DFT results

crystal; symmetry; system; method; remark; result
α-cristobalite SiO2(101) with 4.9 single silanols per nm²; -; "Cl atom (in Cl2HSi; bonded to Si; one of 2 alike) of the adsorbed product of the step O-H* + SiHCl3 → O-SiHCl2* + HCl, coverage 0.61 per nm²"; r²SCAN on r²SCAN+rVV10 geometries; the product may have lower forms; "Bader effective charge of chlorine in the ground state -0.74 e; atoms-in-molecules (AIM) charge on Cl with the core vacancy present and its charge counted 0.04 e; ΔN_Bader of the adsorbate (core-hole state minus ground state, overestimates charge transfer) 0.10; range (max − min) of Cl 2p3/2 shifts over like atoms in the initial-state approximation 0.16 eV"
amorphous Al2O3 with 7.2 F atoms/nm²; -; "Cl atom (bonded to Ta; Cl-Ta 2.33 Å) of intact adsorbed TaCl5, surface concentration Γ = 0.90 nm⁻²"; r²SCAN on r²SCAN+rVV10 geometries; "one small patch, and a learned potential made the glass; the surface is metastable, as it has a lower form; a bond of the surface opens"; "Bader effective charge of chlorine in the ground state -0.54 e; atoms-in-molecules (AIM) charge on Cl with the core vacancy present and its charge counted 0.10 e; ΔN_Bader of the adsorbate (core-hole state minus ground state, overestimates charge transfer) 0.18"
bare Mo(110) slab; -; "Cl atom (bonded to Si, and to Mo of the surface; one of 4 alike) of intact adsorbed Si2Cl6, surface concentration Γ = 0.89 nm⁻²"; r²SCAN on r²SCAN+rVV10 geometries; at best metastable, as a reacted form is lower; "Bader effective charge of chlorine in the ground state -0.78 e; atoms-in-molecules (AIM) charge on Cl with the core vacancy present and its charge counted -0.20 e; ΔN_Bader of the adsorbate (core-hole state minus ground state, overestimates charge transfer) 0.72; range (max − min) of Cl 2p3/2 shifts over like atoms in the initial-state approximation 0.16 eV"
AlN(0001) surface with three F atoms per four surface Al atoms; -; Cl atom (bonded to Al of the surface) of reacted AlCl3 (split into AlCl2 (on Al and F) and Cl (on Al)), surface concentration Γ = 1.00 nm⁻²; r²SCAN on r²SCAN+rVV10 geometries; "the slab has an unscreened polarization field; other products may be lower"; "Bader effective charge of chlorine in the ground state -0.78 e; atoms-in-molecules (AIM) charge on Cl with the core vacancy present and its charge counted 0.01 e; ΔN_Bader of the adsorbate (core-hole state minus ground state, overestimates charge transfer) 0.17"
bare (110) face of NiAl; -; Cl atom (bonded to Al and 2 Ni of the surface) of reacted SnCl4 (split into Cl3Sn (on Al and Ni) and Cl (on Al and Ni)), surface concentration Γ = 1.08 nm⁻²; r²SCAN on r²SCAN+rVV10 geometries; other products may be lower; "Bader effective charge of chlorine in the ground state -0.70 e; atoms-in-molecules (AIM) charge on Cl with the core vacancy present and its charge counted -0.13 e; ΔN_Bader of the adsorbate (core-hole state minus ground state, overestimates charge transfer) 0.50"
bare W(110); -; Cl atom (bonded to 3 W of the surface) of reacted ClF3 (split into Cl (on W) and 3 × F (on W)), coverage 0.88 per nm²; r²SCAN on r²SCAN+rVV10 geometries; other products may be lower; "Bader effective charge of chlorine in the ground state -0.62 e; atoms-in-molecules (AIM) charge on Cl with the core vacancy present and its charge counted -0.11 e; ΔN_Bader of the adsorbate (core-hole state minus ground state, overestimates charge transfer) 0.51"
bare Cu(111) slab; -; "Cl atom (bonded to Si; one of 2 alike) of intact adsorbed SiH2Cl2, surface concentration Γ = 1.14 nm⁻²"; r²SCAN on r²SCAN+rVV10 geometries; -; "Bader effective charge of chlorine in the ground state -0.74 e; atoms-in-molecules (AIM) charge on Cl with the core vacancy present and its charge counted -0.07 e; ΔN_Bader of the adsorbate (core-hole state minus ground state, overestimates charge transfer) 0.61"
bare (100) face of TiN; -; "Cl atom (in Cl2HSi; bonded to Si, and to Ti of the surface; one of 2 alike) of reacted SiHCl3 (split into Cl2HSi (on Ti) and Cl (on Ti)), surface concentration Γ = 0.86 nm⁻²"; r²SCAN on r²SCAN+rVV10 geometries; other products may be lower; "Bader effective charge of chlorine in the ground state -0.76 e; atoms-in-molecules (AIM) charge on Cl with the core vacancy present and its charge counted -0.07 e; ΔN_Bader of the adsorbate (core-hole state minus ground state, overestimates charge transfer) 0.46; range (max − min) of Cl 2p3/2 shifts over like atoms in the initial-state approximation 0.08 eV"
bare Si(100), with buckled dimers (p(2×2)); -; Cl atom (bonded to Si of the surface) of the adsorbed product of the step HfCl4 → HfCl3* + Cl*, coverage 0.85 per nm²; r²SCAN on r²SCAN+rVV10 geometries; the product may have lower forms; "Bader effective charge of chlorine in the ground state -0.76 e; atoms-in-molecules (AIM) charge on Cl with the core vacancy present and its charge counted -0.03 e; ΔN_Bader of the adsorbate (core-hole state minus ground state, overestimates charge transfer) 0.19"
bare β-Si3N4(0001); -; "Cl atom (in Cl3Si; bonded to Si, and to Si of the surface) of reacted SiCl4 (split into Cl3Si (on N and Si) and Cl (on Si)), coverage 0.67 per nm²"; r²SCAN on r²SCAN+rVV10 geometries; "the surface is metastable, as it has a lower form; other products may be lower"; "Bader effective charge of chlorine in the ground state -0.75 e; atoms-in-molecules (AIM) charge on Cl with the core vacancy present and its charge counted -0.05 e; ΔN_Bader of the adsorbate (core-hole state minus ground state, overestimates charge transfer) 0.23"
NiSi(010) (clean surface, Pnma indexing, b = shortest axis); -; Cl atom (bonded to Si, and to Si of the surface) of intact adsorbed SiCl4, surface concentration Γ = 0.89 nm⁻²; r²SCAN on r²SCAN+rVV10 geometries; "the thin slab distorts; the surface is metastable, as it has a lower form; at best metastable, as a reacted form is lower"; "Bader effective charge of chlorine in the ground state -0.73 e; atoms-in-molecules (AIM) charge on Cl with the core vacancy present and its charge counted -0.11 e; ΔN_Bader of the adsorbate (core-hole state minus ground state, overestimates charge transfer) 0.54"
hydroxylated (-111) surface of monoclinic ZrO2 with 4.5 bridging OH groups per nm²; -; "Cl atom (bonded to Zr of the surface; accepting an H bond from O) of reacted SiHCl3 (split into Cl2HSi (on O and Zr) and Cl (on Zr)), surface concentration Γ = 0.75 nm⁻²"; r²SCAN on r²SCAN+rVV10 geometries; other products may be lower; "Bader effective charge of chlorine in the ground state -0.74 e; atoms-in-molecules (AIM) charge on Cl with the core vacancy present and its charge counted -0.02 e; ΔN_Bader of the adsorbate (core-hole state minus ground state, overestimates charge transfer) 0.21"
a-InGaZnO4 functionalized with OH at 6.9 groups/nm²; -; Cl atom (bonded to Mo) of intact adsorbed MoO2Cl2, surface concentration Γ = 0.86 nm⁻²; r²SCAN on r²SCAN+rVV10 geometries; "one small patch, and a learned potential made the glass; the surface is metastable, as it has a lower form; partly dissociated, with a bond stretched by over 18%; at best metastable, as a reacted form is lower; a bond of the surface opens"; "Bader effective charge of chlorine in the ground state -0.56 e; atoms-in-molecules (AIM) charge on Cl with the core vacancy present and its charge counted 0.09 e; ΔN_Bader of the adsorbate (core-hole state minus ground state, overestimates charge transfer) 0.29"
bare Ru(0001) slab; -; "Cl atom (in ClMoO; bonded to Mo) of reacted MoOCl4 (split into ClMoO (on Ru) and 3 × Cl (on Ru)), surface concentration Γ = 0.99 nm⁻²"; r²SCAN on r²SCAN+rVV10 geometries; other products may be lower; "Bader effective charge of chlorine in the ground state -0.56 e; atoms-in-molecules (AIM) charge on Cl with the core vacancy present and its charge counted 0.02 e; ΔN_Bader of the adsorbate (core-hole state minus ground state, overestimates charge transfer) 0.81"
bare Al(111) slab; -; "Cl atom (bonded to Si, and to Al of the surface; one of 2 alike) of intact adsorbed SiH2Cl2, surface concentration Γ = 0.91 nm⁻²"; r²SCAN on r²SCAN+rVV10 geometries; "partly dissociated, with a bond stretched by over 18%; at best metastable, as a reacted form is lower"; "Bader effective charge of chlorine in the ground state -0.81 e; atoms-in-molecules (AIM) charge on Cl with the core vacancy present and its charge counted -0.13 e; ΔN_Bader of the adsorbate (core-hole state minus ground state, overestimates charge transfer) 0.42"
bare Rh(111) slab; -; "Cl atom (in Cl2Si; bonded to Si; one of 2 alike) of reacted Si2Cl6 (split into 2 × Cl2Si (on Rh) and 2 × Cl (on Rh)), surface concentration Γ = 1.01 nm⁻²"; r²SCAN on r²SCAN+rVV10 geometries; other products may be lower; "Bader effective charge of chlorine in the ground state -0.73 e; atoms-in-molecules (AIM) charge on Cl with the core vacancy present and its charge counted -0.05 e; ΔN_Bader of the adsorbate (core-hole state minus ground state, overestimates charge transfer) 0.99; range (max − min) of Cl 2p3/2 shifts over like atoms in the initial-state approximation 0.07 eV"
cubic Os-Al compound OsAl; Pm-3m, cubic; Cl interstitial defect, energetically preferred site, Cl with 2 Al and 4 Os neighbors; DFT-r2SCAN; -; "q_Bader(Cl) -1.01 e; Bader atomic volume of chlorine 13.1 Å3"
monoclinic HfO2(-111) hydroxylated to 2.3 bridged and 2.3 terminal OH groups/nm²; -; "Cl atom (bonded to Hf of the surface; accepting an H bond from O) of reacted Si2Cl6 (split into Cl5Si2 (on Hf and O) and Cl (on Hf)), surface concentration Γ = 0.76 nm⁻²"; r²SCAN on r²SCAN+rVV10 geometries; other products may be lower; "Bader effective charge of chlorine in the ground state -0.69 e; atoms-in-molecules (AIM) charge on Cl with the core vacancy present and its charge counted 0.04 e; ΔN_Bader of the adsorbate (core-hole state minus ground state, overestimates charge transfer) 0.23"
CoSi2(111) (bare, Si-Co-Si termination); -; Cl atom (bonded to Si and Co of the surface) of reacted GeCl4 (split into Cl3Ge (on Co and Si) and Cl (on Co and Si)), surface concentration Γ = 0.91 nm⁻²; r²SCAN on r²SCAN+rVV10 geometries; other products may be lower; "Bader effective charge of chlorine in the ground state -0.66 e; atoms-in-molecules (AIM) charge on Cl with the core vacancy present and its charge counted -0.08 e; ΔN_Bader of the adsorbate (core-hole state minus ground state, overestimates charge transfer) 0.49"
bare Ir(111); -; "Cl atom (in ClP; bonded to P) of reacted PCl3 (split into ClP (on Ir) and 2 × Cl (on Ir)), coverage 0.98 per nm²"; r²SCAN on r²SCAN+rVV10 geometries; other products may be lower; "Bader effective charge of chlorine in the ground state -0.52 e; atoms-in-molecules (AIM) charge on Cl with the core vacancy present and its charge counted 0.02 e; ΔN_Bader of the adsorbate (core-hole state minus ground state, overestimates charge transfer) 0.86"
bare (110) face of RuAl; -; Cl atom (bonded to Al and 2 Ru of the surface) of reacted WOCl4 (split into Cl3OW (on Al and Ru) and Cl (on Al and Ru)), surface concentration Γ = 1.00 nm⁻²; r²SCAN on r²SCAN+rVV10 geometries; other products may be lower; "Bader effective charge of chlorine in the ground state -0.62 e; atoms-in-molecules (AIM) charge on Cl with the core vacancy present and its charge counted -0.10 e; ΔN_Bader of the adsorbate (core-hole state minus ground state, overestimates charge transfer) 0.58"
Ta2N; P-31m; Cl trapped at a vacancy of N, the lowest of the inequivalent N sites, Cl next to 6 Ta; DFT-r2SCAN; -; "q_Bader(Cl) -1.28 e; Bader atomic volume of chlorine 14.2 Å3"
bare C54-TiSi2(001); -; Cl atom (bonded to Ti of the surface) of reacted TiCl4 (split into Cl3Ti (on Si and Ti) and Cl (on Ti)), coverage 0.64 per nm²; r²SCAN on r²SCAN+rVV10 geometries; "the thin slab distorts; the surface is metastable, as it has a lower form; other products may be lower"; "Bader effective charge of chlorine in the ground state -0.64 e; atoms-in-molecules (AIM) charge on Cl with the core vacancy present and its charge counted -0.02 e; ΔN_Bader of the adsorbate (core-hole state minus ground state, overestimates charge transfer) 0.45"
pristine p(2×2)-reconstructed Ge(100) with buckled dimers; -; "Cl atom (in Cl3Si; bonded to Si; one of 3 alike) of reacted SiCl4 (split into Cl3Si (on Ge) and Cl (on Ge)), surface concentration Γ = 0.78 nm⁻²"; r²SCAN on r²SCAN+rVV10 geometries; other products may be lower; "Bader effective charge of chlorine in the ground state -0.73 e; atoms-in-molecules (AIM) charge on Cl with the core vacancy present and its charge counted 0.01 e; ΔN_Bader of the adsorbate (core-hole state minus ground state, overestimates charge transfer) 0.37; range (max − min) of Cl 2p3/2 shifts over like atoms in the initial-state approximation 0.07 eV"